DFT results

When a surface Ru atom (bonded to 2 H and 9 Ru; level with the adsorbate-free surface's top heavy atom; one of 3 alike) beside reacted SiMe2(NMe2)2 (turned into C6H19N2Si (with H from the slab, with no bond to the surface)) on Ru(0001), with a full layer of H in fcc hollows (coverage 0.99 per nm²) is calculated with r2SCAN on r2SCAN+rVV10 geometries (remark: other products may be lower), the net Bader charge of the ruthenium atom in the ground state is 0.06 e and the Ru Bader charge (core-hole state, incl. hole charge) is -0.24 e. When the aqueous cleavage of the B-O bond of [B(OH)2(OOH)-OH]⁻ by H2O2 (keeping its O-O bond) (3 extra explicit H2O, [etchant] = 1 M, dissociative mechanism) is calculated with B3LYP-D4/C-PCM (remark: this method missed its lab check), the increase in Gibbs energy at 25 °C across the pair of points setting the barrier in ωB97M-V is 50.9 kJ/mol. We ran DFT (r2SCAN) on an O atom (bonded to 1 In, 1 Ga and 2 Zn; 3.47 Å from the defect) at interstitial H (charge +1; as a hydroxyl; nearest metals Zn at 2.3 Å, In at 2.5 Å, Zn at 2.6 Å, Ga at 2.6 Å and Zn at 2.8 Å) in non-crystalline InGaZnO$_4$ (remark: not checked against measurements; a learned potential made the glass; without the cell's charged background, about 0.2 eV higher per unit of positive charge; with the core hole its sign may differ) and found that its initial-state O 1s core-level binding energy shift relative to the O average in the defect-free film is 0.30 eV and its defect-induced initial-state shift in the O 1s binding energy of the same atom is 0.55 eV. We ran optB88-vdW//r2SCAN+rVV10 on the reaction MoOF4 → MoOF3* + F* at a full inhibitor layer of (dimethylamino)trimethylsilane (bound by SiMe3(NMe2) + H* → SiC3H9* + C2H7N; 2.8 per nm²) on amorphous SiO2 with 4.1 OH per nm² (1.45 nm² cell) (remark: not checked against measurements; a product has no bond to the surface, and might desorb; one patch of a glass that a learned potential made; the slab has a lower form) and found that its ΔE, separated reactants → adsorbed products is -0.64 eV. When Ti on Cd's site in zinc-blende CdS (F-43m) is calculated with hybrid DFT (HSE06) (remark: less sure for a partly filled d or f shell; this method missed its lab check), the (+/2+) thermodynamic transition level above the valence band edge is 0.84 eV, the (+/2+) thermodynamic transition level below the conduction band edge is 1.27 eV, the (0/+) thermodynamic transition level above the valence band edge is 1.90 eV and the donor ionization energy (0/+) is 0.21 eV. When N migration by the interstitial mechanism in Al3Sc (Pm-3m) (under 1 bar of N2, as if the solution stayed dilute and no compound formed) is calculated with RPBE + harmonic transition-state theory on rescaled r2SCAN geometries and vibrations (remark: not checked against measurements), the common logarithm of the permeability coefficient in atoms per metre per second at 100 °C is 7.0, the common logarithm of the permeability coefficient in atoms per metre per second at 400 °C is 11.8 and the common logarithm of the permeability coefficient in atoms per metre per second at 800 °C is 14.2. We ran rev-vdW-DF2//r2SCAN+rVV10 on the reaction GeCl4 → GeCl3* + Cl* (opening one of the surface's Si-Si bonds) on 2×1-reconstructed Si(100) with both atoms of each dimer terminated by one H apiece (1.18 nm² supercell) (remark: r2SCAN+rVV10 missed its lab check on barriers; from a constrained structure, not a true saddle) and found that its reaction barrier from the adsorbed state is 1.38 eV and its TS energy relative to separated reactants is 1.06 eV. We ran scalar-relativistic LDA on the neon–lanthanum neutral-atom pair in isolation (lowest-energy state found, with respect to the isolated atoms) (remark: not checked against measurements) and found that its interaction potential at an internuclear distance of 1.8 Å is 3.418 eV, its interaction potential at an internuclear distance of 2 Å is 1.389 eV, its interaction potential at an internuclear distance of 2.2 Å is 0.533 eV, its interaction potential at an internuclear distance of 2.4 Å is 0.169 eV, its interaction potential at an internuclear distance of 2.6 Å is 0.045 eV and its interaction potential at an internuclear distance of 2.8 Å is 0.007 eV.